Computed values

Cs2Se4Te (space group C2/m, monoclinic)
functional: r²SCAN+rVV10
ρ: 4.79 g/cm3
energy of cohesion: 2.90 eV per atom

F6Li3Sc (space group P321, trigonal)
functional: r2SCAN
ρ: 2.90 g/cm3
energy above the convex hull of competing phases: 29 meV per atom
energy of cohesion: 4.99 eV per atom

barium hexafluorostannate (space group R-3, rhombohedral)
functional: r2SCAN
ρ: 5.26 g/cm3
energy above the convex hull of competing phases: -105 meV per atom
energy of cohesion: 4.69 eV per atom

FeSc2Te2 (space group I-42d, tetragonal), spin-restricted
functional: r2SCAN
ρ: 6.15 g/cm3
energy of cohesion: 4.24 eV per atom
total DOS at the Fermi energy: 0.095 per eV per atom

SnWO4 (space group Cc)
functional: r2SCAN
ρ: 6.27 g/cm3
energy of cohesion: 5.76 eV per atom

Rh2YZn3 (space group Cmmm, orthorhombic)
functional: r2SCAN
ρ: 8.29 g/cm3
energy of cohesion: 3.81 eV per atom
total DOS at the Fermi energy: 0.418 per eV per atom

Ge2(SH)2S3 (space group Fdd2)
functional: r²SCAN+rVV10
ρ: 2.49 g/cm3
energy above the convex hull of competing phases: 16 meV per atom
energy of cohesion: 3.44 eV per atom
measured: Ge2(SH)2S3 (triclinic, P-1): density 2.652 g/cm³ (single crystal, 173 K, calculated from X-ray cell, X-ray diffraction)

Cs2Pd3Te4 (space group Fmmm, orthorhombic)
functional: r²SCAN+rVV10
ρ: 6.17 g/cm3
energy above the convex hull of competing phases: -35 meV per atom
energy of cohesion: 3.52 eV per atom

AgBaF5 (space group I-4m2, tetragonal)
functional: r²SCAN+rVV10
ρ: 4.30 g/cm3
energy above the convex hull of competing phases: 181 meV per atom
energy of cohesion: 3.77 eV per atom

scandium oxysulphide (space group P63/mmc, hexagonal)
functional: rev-vdW-DF2
ρ: 3.80 g/cm3
energy above the convex hull of competing phases: -45 meV per atom

radium carbonate (space group Pmmn, orthorhombic)
functional: r2SCAN
ρ: 6.64 g/cm3
energy above the convex hull of competing phases: 34 meV per atom
energy of cohesion: 5.87 eV per atom

CsK4LiSb2 (space group P63/mmc, hexagonal)
functional: r²SCAN+rVV10
ρ: 2.72 g/cm3
energy above the convex hull of competing phases: 23 meV per atom
energy of cohesion: 2.04 eV per atom